DFT results

crystal  space group  case  method  remark  work function [eV]
(100)-oriented Ti2NbCN2 surface  #107  7.6 Å thick layer  r2SCAN+D3(BJ)-ATM  -  3.18
TiTe5  #63  two-dimensional crystal, number of layers: 1  optB86b-vdW  doubtful  4.54
Ti2STe3  Pm  sheet, 1 layer  DFT-LDA  -  5.21
(100)-oriented TiV2WN2 surface  #44  5.9 Å thick layer  r²SCAN  -  3.90
(10-11)-oriented Au2AgSn4 surface  #166  3.9 Å thick layer  DFT-LDA  -  4.53
(100)-oriented TaRh2Al surface  #139  4.0 Å thick layer  HSE  -  4.58
(101)-oriented Ti4NiZn surface  #123  11.4 Å thick layer  WC  -  2.66
(101)-oriented MoSi2-type Au2Al surface  -  9.3 Å thick layer  r2SCAN+SOC  -  4.62
(110)-oriented Hf4C3N surface  #123  6.9 Å thick layer  r²SCAN  doubtful  3.24
(101)-oriented Ti2Rh4Ni2B surface  #139  4.4 Å thick layer  HSE  -  5.06
(101)-oriented Sr2PdIn2Sn4 surface  #139  22.7 Å thick layer  vdW-DF-C09  -  3.59
Ba2Sr7  -  (10-11) film, about 10 Å thick ({811} on the underlying cubic axes), with Ca for the outermost Sr  HISS  -  2.56
(010)-oriented TiCoSi surface  #11  3.6 Å thick layer  r²SCAN  doubtful  3.94
(101)-oriented CaCo2As2 surface  #139  3.7 Å thick layer  GGA-PBEsol  -  4.47
(100)-oriented Co5Pt2 surface  #12  8.0 Å thick layer  GGA-PBEsol  -  4.68
(110)-oriented MgHfIr2 surface  #123  6.8 Å thick layer  SCAN+rVV10  doubtful  4.74